Crystal, Method, Remark, BDE(0 K) [eV]
the gas-phase dissociation Ru(allyl)Cl(CO)2 → Ru(allyl)Cl(CO) + CO, B2GP-PLYP-D3(BJ)//ωB97X-D3(BJ), not checked against measurements, 1.21